- chalcopyrite CdGeAs2 [I-42d], (110) surface: r²SCAN+rVV10 IP 5.2 eV
- La₂Pd₃Cd [Pmc2₁]: r²SCAN formation energy per atom -0.8 eV per atom
- CdBe4Te5 [I-4m2], Ge on Te's site: r²SCAN+rVV10, against HSE06's band edges defect acceptor level above the valence band edge 1.13 eV, deepest defect level measured from the nearest band edge 1.13 eV
- NbP [I4₁md]: GGA-PBEsol G 118 GPa, Young's modulus of elasticity 297 GPa